DFT results

TaMo3Se8 in P-6m2, No. 187; rev-vdW-DF2; calculated E_g: 0.00 eV
Ba6Bi3N2 in I4/mmm, No. 139; r2SCAN+SOC; density of states within about 0.4 eV of the Fermi energy: 1.040 states/eV per atom
ordered Al0.25In0.75P0.25Sb0.625As0.125 in Cm, No. 8; r2SCAN; orientationally averaged effective hole mass (harmonic average): 0.107 mₑ
Hg2Pb3SSe4 in R3m, No. 160; r2SCAN; average volume per atom: 34.1 Å^3/atom
Sc2Ag2Cu2MgIn in P-4m2, No. 115; PET-MAD-S 1.6 (machine-learned potential); bulk modulus B: 85 GPa
AgCu3Al8 in C222; r2SCAN; crystal density: 4.704 g/cm^3; average nearest-neighbor distance ⟨d_NN⟩: 2.531 angstrom; cell parameter a: 4.923 angstrom; unit-cell edge length b: 8.533 angstrom; c-axis lattice parameter: 8.646 angstrom; average Ag-site bond length (10 nearest neighbors): 2.614 angstrom
CeFe2In3 in P6/mmm; PET-OMat-S (machine-learned potential); bulk modulus B: 71 GPa
SrCa2MoN4 in Pmn2_1, No. 31; TASK; calculated E_g: 3.64 eV
L12 TiPt3 in Pm-3m, -0.5% uniaxial strain along [001]; TPSS; Fermi-surface average of v_F: 2.392 10⁵ m/s; E(ε) − E(0): 0.300 meV atom⁻¹; uniaxial stress (+ tensile, − compressive): -1.105 GPa
BeCd2SSe2 in Cm, No. 8; PET-OMat-S+D3(BJ) (machine-learned potential); ΔE_f: -0.66 eV atom⁻¹
Nb4Mo3Ni2 in P-3m1, No. 164, -0.75% uniaxial strain along [1-100]; r2SCAN+SOC; density of states within about 0.2 eV of the Fermi energy: 1.041 states/eV per atom
SnGe2S3 in P21/m; vdW-DF-C09 (remark: doubtful: it includes the strain energy of another functional's geometry); ΔE_f: -0.46 eV atom⁻¹
Li2TeF6 in P-31m, No. 162, P-31m order with 33% unlike pairs; HSE06; crystal density: 4.143 g/cm^3; c-axis lattice parameter: 6.722 angstrom
Be3CdZn3S7 in R3m, No. 160; PET-OMAD-S (machine-learned potential); single-crystal elastic constant C44: 26.48 GPa; ν_VRH: 0.310; speed of sound (longitudinal, polycrystalline): 5.759 km s⁻¹; v_t (polycrystal): 3.021 km s⁻¹; Debye temperature from elastic wave velocities: 385.9 K
NiPtAu2Ag4 in Pm, -3% biaxial strain in the (001) plane; r2SCAN; average volume per atom: 15.7 Å^3/atom
Hf4IrRh3As4 in P-43m, No. 215; PET-OMAD-S+D3(BJ) (machine-learned potential); ΔE_f: -0.93 eV atom⁻¹